Simulation summary

regular Si atom (as a self-trapping site) near the interface of amorphous HfO2 on amorphous SiO2, 2.9 Å into the amorphous SiO2 from interface 1, at a site bonded to 4 O, Fermi level at the VBM of amorphous HfO2; HISS (remark: one site in one model; not checked against measurements); formation energy from the neutral site as built (charge 0): 0.00 eV; formation energy from the neutral site as built (charge -1): 7.02 eV
regular O atom (as a self-trapping site) near the interface of amorphous HfO2 on amorphous InGaZn4O7, 2.3 Å into the amorphous InGaZn4O7 from interface 2, at a site bonded to 1 Ga + 1 In + 1 Zn, Fermi level at the VBM of amorphous InGaZn4O7; HISS (remark: one site in one model; not checked against measurements); formation energy from the neutral site as built (charge 0): 0.01 eV
regular Si atom (as a self-trapping site) near the interface of SiO2 on the polar faces of 4H-SiC, 5.3 Å into the amorphous SiO2 from interface 2, the C face, (000-1), of 4H-SiC against SiO2, at a site bonded to 4 O, Fermi level at the VBM of 4H-SiC; HISS (remark: one site in one model; not checked against measurements); formation energy from the neutral site as built (charge 0): 0.00 eV